Computed values

r2SCAN + T-matrix and Boltzmann transport predicts that a Be_Si center in beta-carborundum (q = -1, 1 unpaired spin, without phonon-carrier scattering) (remark: this method missed its lab check on dopants that give free carriers; the defect's scattering is probably a little low; leaves out scattering by the defect's spin or reorientation; may not be converged in the phonon mesh) has a defect concentration at which κ_latt(300 K) is 10% below its defect-free value of 1e+19 cm^-3 and a defect concentration at which κ_latt(300 K) is 50% below its defect-free value of 1.5e+20 cm^-3.
PBEsol (partly with r2SCAN force constants) + T-matrix and Boltzmann transport predicts that Hf on Al's site in zinc-blende AlAs [F-43m] (charge +1, no free-carrier scattering) (remark: the same calculation in r2SCAN missed its lab check on dopants that give free carriers; the defect's scattering is probably a little low) has a defect concentration at which κ_latt(300 K) is 10% below its defect-free value of 1.3e+18 cm^-3 and a defect concentration at which κ_latt(300 K) is 50% below its defect-free value of 3.2e+19 cm^-3.
r2SCAN + T-matrix and Boltzmann transport gives an As_In center in zinc-blende indium monophosphide [F4̄3m] (defect charge +2, carrier-phonon scattering not included) (remark: this method missed its lab check on dopants that give free carriers; the defect's scattering is probably a little low) a defect concentration at which κ_latt(300 K) is 10% below its defect-free value of 6.6e+18 cm^-3 and a defect concentration at which κ_latt(300 K) is 50% below its defect-free value of 1e+20 cm^-3.
HSE06 (partly with r2SCAN force constants) + T-matrix and Boltzmann transport predicts that Br on N's site in wurtzite GaN [P63mc] (charge +2, no free-carrier scattering, averaged over directions) (remark: the same calculation in r2SCAN missed its lab check on dopants that give free carriers; the defect's scattering is probably a little low) has a defect concentration at which κ_latt(300 K) is 10% below its defect-free value of 3.9e+18 cm^-3 and a defect concentration at which κ_latt(300 K) is 50% below its defect-free value of 6.2e+19 cm^-3.